First-principles data

ordered Mg₀.₅Cd₀.₅S₀.₂₅Se₀.₅Te₀.₂₅ [Amm2] by DFT-r2SCAN → softest optical mode frequency at q = 0 (negative if unstable) 36.11 cm⁻¹, mean high-frequency relative permittivity 5.315, orientationally averaged refractive index in the long-wavelength limit 2.305
InCu₂AgSe₄ [I4̄2m] by DFT-HSE06 → mean density of states in a window of roughly ±0.2 eV centred on EF 0.552 states/eV per atom
NiIrMnMo [Pmmm] by DFT-r2SCAN (remark: doubtful) → density 12.63 g/cm³, mean nearest-neighbour distance 2.642 Å, lattice constant a 3.726 Å, b lattice parameter 3.747 Å, c 3.784 Å, average distance from the Mo site to its 12 nearest neighbors 2.654 Å
Be₂TeO [Cm] by DFT-PBEsol → enthalpy of formation -1.27 eV atom⁻¹
Zr3SSe5 [P3m1], at 1 GPa by GFN1-xTB (tight binding) (remark: doubtful: it relaxed to a cell whose proportions differ from the given one's by over 8%) → softest optical mode frequency at q = 0 (negative if unstable) 21.62 cm⁻¹
LiScAlBiO6 [R3], -1.5% uniaxial strain along [1-100] by DFT-r2SCAN → strain energy Es 1.519 meV/atom, uniaxial stress (+ tensile, − compressive) -2.977 GPa
Al₃AsSb₂ [P3̄m1] by OFR2 → enthalpy of formation -0.07 eV atom⁻¹
GaAu₂MgBa [I4̄m2] by DFT-r2SCAN → V/N 24.0 Å^3/atom
PNO [Cc], +3% biaxial strain in the (001) plane by PET-OMAD-S (machine-learned potential) → κl,avg (300 K) 30.28 W/mK, direction-averaged lattice contribution to the thermal conductivity at 300 K with every element isotopically pure 30.31 W/mK
AuCuRb₂O₄ [Amm2] by PBEsol+U → theoretical band gap 0.67 eV
MgCd5S2Te4 [P3m1], at 1.5 GPa by HISS → theoretical smallest direct gap 1.452 eV
YLa₂Mg [P4mm], (001) in-plane biaxial strain of +0.8% by DFT-r2SCAN → softest optical mode frequency at q = 0 (negative if unstable) 61.68 cm⁻¹